Simulation summary

compound & symmetry & system & theory & remark & result \\
\hline
reaction Si3H8* → SiH3SiH2* + SiH3* on Si-terminated IrSi(011) (axes b < a < c) precovered with 4.4 PF3 per nm² & - & slab cell with a surface area of 1.57 nm² & harmonic transition-state theory on rev-vdW-DF2 & this method missed its lab check on clean surfaces' barriers; the surface itself rearranges; a bond is so stretched that an adsorbate may be little more than its pieces; an adsorbed state may be short-lived; further bonds break past the saddle & log10 of the backward rate constant in s⁻¹ (300 °C, per site at unit coverages) -7.0 \\
amorphous In-Ga oxide (In:Ga = 3:1) & - & O atom (neighbours In at 2.03 Å (which has 4 O), In at 2.11 Å (5 O), In at 2.13 Å (6 O); 3.08 Å from the defect) at an O vacancy (charge +2; the missing O was bonded to 2 In and 1 Ga; nearest metals Ga at 2.0 Å, In at 2.5 Å, In at 3.0 Å, In at 3.2 Å and Ga at 3.4 Å), 1 eV broadening, energy scale calibrated to ZnO's measured peak & r2SCAN with a full core hole & such values missed their lab check; a learned potential made the glass; includes a lasting rearrangement of the glass & onset of the O K-edge absorption (where the cross-section reaches 0.25 Mb) 531.04 eV; centroid of the O K-edge absorption (over 528 to 548 eV) 538.39 eV; peak energy of the O K-edge absorption (1st of 4 peaks) 533.2 eV; peak energy of the O K-edge absorption (2nd of 4 peaks) 536.3 eV; peak energy of the O K-edge absorption (3rd of 4 peaks) 538.4 eV; peak energy of the O K-edge absorption (4th of 4 peaks) 544.6 eV \\
the reaction Ni(Me-amd)2* → Ni(Me-amd)* + Me-amd* on Al/Ni-terminated NiAl(110) precovered with 7.3 CH3 per nm² & - & 1.64 nm² cell, Me-amd: N,N'-dimethylacetamidinate & harmonic transition-state theory on rev-vdW-DF2 & this method missed its lab check on clean surfaces' barriers; the surface itself rearranges; a bond is so stretched that an adsorbate may be little more than its pieces; the layer rearranges into a higher form than its reference, and a lower one may exist; may be too fast, as any rise to the separated fragments isn't counted & log10 of the forward rate constant in s⁻¹ (200 °C) 10.3; log10 of the forward rate constant in s⁻¹ (300 °C) 11.1; log10 of the forward rate constant in s⁻¹ (400 °C) 11.6 \\
HZO (HfZrO$_{4}$) & Cmmm & Mn substituting for Zr & r2SCAN with HSE06 band edges & this method missed its lab check on levels & zero phonon line (electron capture at charge 0) 2.95 eV; relaxation energy (electron capture at charge 0) 1.14 eV; mean phonon energy (electron capture at charge 0) 73 meV; lower bound on the Huang Rhys factor (electron capture at charge 0) 15.5; classical barrier to nonradiative capture (electron capture at charge 0) 0.71 eV; emission width at 300 K (electron capture at charge 0) 0.72 eV \\
α-gallium(III) nitride & - & K substituting for Ga, charge +1, spin 3/2, about Cs symmetry, nucleus: K with 5 N at 2.36 to 3.20 Å, part of the defect, 2.36 Å from the atom with the most spin & hybrid DFT (HSE06) & a state with opposed spins is lower; the ground state is unsure; the isotropic part lacks core polarization & principal ³⁹K hyperfine value (smallest in size) 15.0 MHz; principal ³⁹K hyperfine value (middle in size) 19.2 MHz; principal ³⁹K hyperfine value (largest in size) 19.7 MHz \\
aqueous cleavage of the Si-Ge bond of Si(OH)-Ge at a corner of a ten-atom cage cut from silicon and capped with H, as on a (111) face, with Si elsewhere (a cluster model of SiGe) by F⁻ & - & 3 additional explicit water molecules, 1 M etchant, associative mechanism & PBE0-D3(BJ)/SMD//B3LYP-D4 & this method missed its lab check & Gibbs energy of the reactant complex relative to the separated reactants (25 °C) 17.3 kJ/mol; Gibbs energy of the first transition state relative to the separated reactants (Si-F forms, 25 °C) 46.0 kJ/mol; Gibbs energy of the first intermediate relative to the separated reactants (adduct, 25 °C) 30.5 kJ/mol; Gibbs energy of the second intermediate relative to the separated reactants (with the bond broken and a new group on the center, 25 °C) 29.0 kJ/mol; Gibbs energy of the third transition state relative to the separated reactants (H transfer, 25 °C) 60.0 kJ/mol; Gibbs energy of the product complex relative to the separated reactants (25 °C) -6.2 kJ/mol \\
monoclinic HfO2 & P21/c & Nb on Hf's site next to S on O's site, charge 0, spin 1/2, on the O site with 3 Hf at a mean 2.08 Å, about C1 symmetry, nucleus: O with 2 Hf at 2.07 to 2.08 Å and 1 Nb at 2.09 Å, 2.09 Å from the atom with the most spin & r2SCAN on HSE06 geometries & in a test radical the isotropic part was over 25% off the all-electron value & isotropic ¹⁷O hyperfine coupling a -1.66 MHz; axial ¹⁷O hyperfine coupling b (A∥ = a + 2b) -3.95 MHz \\
the gas-phase protolysis WBr4Cl + HCl → WBr3Cl2 + HBr & - & - & ωB97X-D3(BJ) & - & W-Br distance (reacting bond in the first reactant) 2.38 Å; W-Br Mayer bond order (reacting bond in the first reactant) 1.21; Hirshfeld charge on the W in the first reactant 0.41 e; H-Cl distance (reacting bond in the second reactant) 1.28 Å; H-Cl Mayer bond order (reacting bond in the second reactant) 0.99 \\